formula & space group & functional & density of states within about 0.2 eV of the Fermi energy [states/eV per atom] & average Fermi velocity [10⁵ m/s] \\
\hline
TiRu2Al & P4/mmm & r²SCAN+D3(BJ) & 0.577 & 4.076 \\